Calculated properties

Calculations on a tungsten-for-hafnium substitution neighboring an oxygen vacancy (W_{Hf}–V_{O}) in monoclinic hafnium oxide (-1 charge state, spin-3/2, at the O site with 3 Hf neighbors at an average distance of 2.08 Å, near-C1 symmetry) with PBEsol on HSE06 geometries yield a total hafnium spin population of 0.35 electrons, a total oxygen spin population of 0.69 electrons and a total tungsten spin population of 1.96 electrons.